DFT results

TlAl(BO<sub>3</sub>)<sub>2</sub> (space group R-3, rhombohedral) by DFT-r2SCAN => electric field gradient V<sub>zz</sub> at B 2.80 ×10²¹ V/m², B quadrupolar asymmetry parameter η<sub>Q</sub> 0.00, absolute value of eQV_zz/h at the boron nucleus 2.75 MHz, maximum boron nuclear quadrupole resonance (NQR) frequency 1.38 MHz, electric field gradient V<sub>zz</sub> at O -8.22 ×10²¹ V/m², O quadrupolar asymmetry parameter η<sub>Q</sub> 0.27
calcium iron nickel germanide CaFeNiGe<sub>2</sub> (space group I-4m2, tetragonal) by DFT-r2SCAN => electric field gradient V<sub>zz</sub> at Ni 0.13 ×10²¹ V/m², Ni quadrupolar asymmetry parameter η<sub>Q</sub> 0.00, absolute value of eQV_zz/h at the nickel nucleus 0.499 MHz, maximum nickel nuclear quadrupole resonance (NQR) frequency 0.249 MHz, electric field gradient V<sub>zz</sub> at Ge 7.41 ×10²¹ V/m², Ge quadrupolar asymmetry parameter η<sub>Q</sub> 0.58
molybdenum gallium tin carbide Mo<sub>4</sub>GaSnC<sub>2</sub> (space group P-6m2, hexagonal) by DFT-r2SCAN => electric field gradient V<sub>zz</sub> at C 0.21 ×10²¹ V/m², C quadrupolar asymmetry parameter η<sub>Q</sub> 0.00
rubidium neptunium bromide RbNp<sub>2</sub>Br<sub>11</sub> (space group Ibam, orthorhombic) by r2SCAN+U => electric field gradient V<sub>zz</sub> at Rb 0.89 ×10²¹ V/m², Rb quadrupolar asymmetry parameter η<sub>Q</sub> 0.56, absolute value of eQV_zz/h at the rubidium nucleus 2.86 MHz, maximum rubidium nuclear quadrupole resonance (NQR) frequency 1.51 MHz